ωB97M-V//ωB97X-D3(BJ) predicts that gas-phase fragmentation of the MgI₂⁻ anion to MgI⁻ and atomic iodine (remark: not checked against measurements) has a reaction energy for dissociation at 0 K of 2.77 eV.

ωB97M-V//ωB97X-D3(BJ) predicts that loss of H⁻ from gaseous SrH₂⁻ to give SrH (remark: not checked against measurements) has a reaction energy for dissociation at 0 K of 2.30 eV.